DFT results

We ran DD-PBE0 on HSE06 geometries on C incorporated on the O sublattice next to interstitial H in polar orthorhombic HfO2 (Pca2_1, no. 29) (charge 0, spin 1/2, on the O site with 3 Hf at a mean 2.10 Å, about C1 symmetry, nucleus: Hf with 6 O at 2.04 to 2.22 Å, 1 C at 2.29 Å and 1 H at 2.47 Å, 2.29 Å from the atom with the most spin) (remark: this charge is never the stable one; the electron may be partly the host's own) and found that its Voronoi spin population of the atom is 0.068 electrons.